{"compound": "Mg4Te5O3", "space_group": "R3, no. 146", "method": "B1WC", "remark": "doubtful: it includes the strain energy of another functional's geometry", "mixing energy relative to MgO2 and MgTe2 in the Pa-3 structure [meV atom⁻¹]": 86.70}